First-principles data

1. 2H-WS2 (P63/mmc), interstitial Pd: hybrid DFT (HSE06) (remark: a lower state may be missing; a further charge may be stable; this method missed its lab check) only stable charge state q 0.00 e